rutile germanium dioxide [P4_2/mnm], pair made of H at an interstitial site and substitutional Si on the Ge site (H_i–Si_Ge) by HSE06 => association energy (positive = bound) for Si_Ge (q = 0) + H_i (q = +1) -> (Si_Ge–H_i) (q = +1) 0.14 eV
cubic Cu2O (cuprous oxide) [Pn-3m], pair made of H at an interstitial site and substitutional Zn on the Cu site (H_i–Zn_Cu) by r2SCAN => association energy (positive = bound) for Zn_Cu (q = +1) + H_i (q = +1) -> (Zn_Cu–H_i) (q = +2) -0.23 eV, association energy (positive = bound) for Zn_Cu (q = +1) + H_i (q = 0) -> (Zn_Cu–H_i) (q = +1) 0.39 eV, association energy (positive = bound) for Zn_Cu (q = 0) + H_i (q = 0) -> (Zn_Cu–H_i) (q = 0) 0.88 eV
α-quartz SiO2 [P3221], S on O's site next to Sn on Si's site by HSE06 => association energy (positive = bound) for S_O (q = +1) + Sn_Si (q = 0) -> (S_O–Sn_Si) (q = +1) 0.65 eV, association energy (positive = bound) for S_O (q = 0) + Sn_Si (q = 0) -> (S_O–Sn_Si) (q = 0) 0.86 eV
m-zirconia, pair made of substitutional N on the O site and substitutional N on the O site (N_O–N_O) by r2SCAN => association energy (positive = bound) for N_O (q = +2) + N_O (q = +2) -> (N_O–N_O) (q = +4) 3.49 eV, association energy (positive = bound) for N_O (q = +1) + N_O (q = +2) -> (N_O–N_O) (q = +3) 3.89 eV, association energy (positive = bound) for N_O (q = +1) + N_O (q = +1) -> (N_O–N_O) (q = +2) 3.55 eV, association energy (positive = bound) for N_O (q = -1) + N_O (q = +2) -> (N_O–N_O) (q = +1) 2.34 eV, association energy (positive = bound) for N_O (q = -1) + N_O (q = -1) -> (N_O–N_O) (q = -2) -0.21 eV